Crystal	Symmetry	Functional	Remark	Excess enthalpy over a mechanical mixture of Amm2 Cs2Pb2Cl3Br3 and Amm2 Cs2Sn2Cl3Br3 [meV/atom]
Cs2SnPbCl3Br3	Pm, #6	DFT (LDA)	doubtful: it includes the strain energy of another functional's geometry	-0.030